Computed values

At the optPBE-vdW level, YSc2InN4 in Pmm2 (+1% biaxial strain in the (010) plane) shows a strain energy Es of 2.541 meV per atom and a mean in-plane stress (negative in compression) of 3.187 GPa. According to HSE06, CsKCd2SPo2 in No. 8 has a calculated band gap of 1.65 eV. At the r2SCAN level, BaCdCO3F2 in No. 176 (on the lattice of BaZnCO3F2) shows a static εr of 10.8. According to PBEsol, Hg3ZnS3Te in No. 160 has a volume per atom of 25.8 Å^3/atom. According to HSE06, NbSi5C6 in No. 156 has a ΔEf of -0.14 eV/atom. According to rVV10, Mg4Te3O in No. 215 has a ΔEf of -1.18 eV/atom. At the rVV10 level, La4Pd2Zn2BC in No. 139 shows an electronic density of states near the Fermi level (within about 0.2 eV) of 0.669 states/eV per atom. At the PET-OMat-S (machine-learned potential) level, Ga5AlP4Sb2 in No. 25 shows a lowest zone-centre optic mode frequency (negative when imaginary) of 50.43 cm^-1, an average lattice thermal conductivity at 300 K of 14.25 W/(m K) and an average lattice thermal conductivity of the isotopically pure crystal at 300 K of 14.51 W/(m K).